Calculated properties

Cr on Sn's site in rutile SnO2 (space group P42/mnm) (charge +1, spin 1/2, about D2h symmetry, nucleus: Cr with 6 O at 1.89 to 1.90 Å, part of the defect and with the most spin) was studied in HSE (remark: not checked against measurements; the ground state is unsure), where its ⁵³Cr quadrupole coupling constant equals -33.3 MHz and its quadrupolar asymmetry parameter ηQ equals 0.21.